GLLB-SC run on Si3N4 in Fd-3m, on the lattice of Ge3N4 finished: electron effective mass = 0.26 m_0 [lab value: Si3N4 (amorphous): electron mass 0.5 m_e (film, approximate value)]
PBEsol run on BaPbTi2O6 in Pm, -1.5% equibiaxial strain in (001), other strain components zero finished: electron effective mass = 0.69 m_0
PBEsol run on Cs2Ag2TiSe4 in P42/mcm, on the lattice of Cs2Ag2TiS4 finished: electron effective mass = 0.80 m_0
r2SCAN run on W4SSe7 in P3m1, (0001) biaxial strain, ε = +2.4% finished: electron effective mass = 0.45 m_0
LDA run on Sn3Si5 in P-43m (remark: doubtful) finished: electron effective mass = 0.17 m_0
GLLB-SC run on In2AlGaO6 in R3, (0001) biaxial strain, ε = -3% finished: electron effective mass = 0.30 m_0
rev-vdW-DF2 run on MgGa2H8 in P-3m1 finished: electron effective mass = 0.48 m_0
PBE run on CsBiO2 in R-3m finished: electron effective mass = 0.34 m_0